Calculated properties

crystal  symmetry  case  method  result
Ti2CO(11-20) surface  R-3m  t_film = 4.5 Å  MACE-MPA-0 (machine-learned potential)  surface energy 2.8 J/m²
Ta2GaC  -  slab model of the (10-10) surface, around 8 Å in thickness, indices relative to the ordered structure's axes  PBE  density of states within about 0.2 eV of the Fermi level 0.581 states/eV per atom